Calculations on a neutral niobium vacancy defect (3-fold site) in ordered Ta0.5Nb0.5C [P31m, trigonal] (36-atom supercell, referenced to the pure elements) with DFT (PBEsol) yield a formation enthalpy of 2.85 eV.

With DFT (PBEsol), we obtain for a chromium-on-molybdenum substitution (site 1 of 4) in TaMo4CN4 [P3m1, trigonal] (6.25% Cr-doped) a lattice constant a of 2.872 angstrom, a cell length c of 14.04 angstrom, a mean dopant–neighbour distance over the 6 closest atoms of 2.166 angstrom and a change in average atomic volume of -0.660 %.

With GAM, we obtain for the Y6P5As (010) surface [C2/m, monoclinic] (6.0 Å slab) a DOS within ~0.2 eV of EF of 0.405 states/eV per atom.

Calculations on a slab model of the (110) surface of TiNiCuAl (ca. 8 Å thick, outermost aluminum exchanged for platinum) with DFT (PBEsol) yield a WF of 4.78 eV.

With HISS, we obtain for a gold-on-platinum substitution (site 1 of 3) in Na3Pt10Si5 [R32, rhombohedral] (site fraction 1/20) a DOS within ~0.4 eV of EF of 0.215 states/eV per atom.

Calculations on Ga5AlN3As3 [P31m, trigonal] with hybrid DFT (HSE06) yield a computed band gap Eg of 0.00 eV.

With DFT (r2SCAN), we obtain for the Ca2PdAl3 (10-10) surface [P63/mmc, hexagonal] (4.8 Å slab) a mean nearest-neighbour (NN) spacing of 2.847 angstrom, a film thickness (nucleus to nucleus) of 3.655 angstrom and a minimum distance between any two atoms of 2.649 angstrom.

With DFT (r2SCAN), we obtain for a sulfur-on-oxygen substitution in Hf2Zr2C3O [R-3m, rhombohedral] (site fraction 1/4) (remark: doubtful) a ΔE_sub of 3.06 eV.

With EAM (force field), we obtain for MgAu2AgAl2 [P-3m1, trigonal] a cell volume per atom of 18.1 Å^3/atom.

Calculations on Ti7NbMo2Ni2 [I4mm] with hybrid DFT (HSE06) yield a DOS within ~0.4 eV of EF of 0.946 states/eV per atom and a mixing enthalpy with respect to P4/mmm Ti4MoNi and P4/mmm Nb4MoNi of 7.943 meV per atom.

Calculations on Al2S2Se [I41md, tetragonal] with hybrid DFT (HSE06) yield a computed band gap Eg of 3.87 eV.

With hybrid DFT (HSE06), we obtain for the ZnVO3 (010) surface [Cmcm, orthorhombic] (15.2 Å slab) a surface energy σ of 0.72 J m-2.

With DFT (r2SCAN), we obtain for a cadmium-on-copper substitution in ordered CuGaS0.5Te1.5 [C2, monoclinic] (site fraction 1/8) a lattice constant a of 13.12 angstrom, a cell parameter along the b axis of 5.929 angstrom, a cell length c of 5.916 angstrom, an average nearest-neighbor distance at the doped site of 2.570 angstrom and a change in average atomic volume of 3.196 %.

With DFT (PBEsol), we obtain for CaPd3Al2 [P6/mmm] a C44 of 58.26 GPa, a VRH Poisson's ratio of 0.282, an aggregate compressional wave velocity VP of 5.494 km s⁻¹, a transverse wave speed cT in a polycrystalline solid of 3.025 km s⁻¹ and an elastic Debye temperature θD of 387.0 K.

Calculations on the α-gadolinium(III) sulfide (001) surface (7.5 Å slab) with hybrid DFT (HSE06) yield an E_vac − E_CBM of 4.98 eV.

With HSEsol, we obtain for a (11-20) film of CuCoS2 (about 12 Å thick (on the ordered crystal's own axes)) an IP of 6.28 eV.

Calculations on Ca2Zn3Ga4Al [P-4m2] with HSEsol yield a DOS within ~0.4 eV of EF of 0.250 states/eV per atom.

Calculations on a freestanding sheet of cadmium dibromide [R-3m, rhombohedral] (3 layers thick) with HSE06+D3 yield a computed smallest valence-to-conduction band gap at the same k-point of 4.237 eV and a directional harmonic mean hole mass ⟨1/mh*⟩⁻¹ of 1.317 m_0.

Calculations on a neutral W-on-Ti antisite in Ti2WMoS8 [Imm2] (24-atom cell) with optPBE-vdW (remark: doubtful: the average over energy may be far from the value at the Fermi level itself, and can even change the other way) yield a DOS within ~0.4 eV of EF of 0.334 states/eV per atom.

With r2SCAN+SOC, we obtain for a neutral germanium vacancy defect (4-fold site) in Ca2Cu4PtGe3 [P-4m2, tetragonal] (supercell of 30 atoms) a DOS within ~0.4 eV of EF of 0.396 states/eV per atom.

Calculations on the (100) surface of BaIr2Sn2 [P4/nmm] (9.1 Å film) with DFT (r2SCAN) yield a WF of 3.60 eV.

Calculations on HfWSi2C4 [P3m1, trigonal] with OFR2 (remark: doubtful: it includes the strain energy of another functional's geometry) yield a formation energy from the elements of 0.04 eV per atom.

With r2SCAN+SOC, we obtain for ScCu2AlGa2 [Cccm, orthorhombic] a cell volume per atom of 15.3 Å^3/atom.

Calculations on an aluminum-on-germanium substitution (4-fold site) in SrAu2Ge2 [Cmme, orthorhombic] (site fraction 1/12) with hybrid DFT (HSE06) yield a DOS within ~0.4 eV of EF of 0.337 states/eV per atom.